Calculated properties

Compound; Space group; Functional; Remark; Energy of mixing ΔE_mix (reference states: Pb2CdSe2Te and Pb2CdS2Te, both in space group P3m1) [meV/atom]
Pb2CdSeSTe; #8; r2SCAN+SOC; doubtful: it includes the strain energy of another functional's geometry; 2.808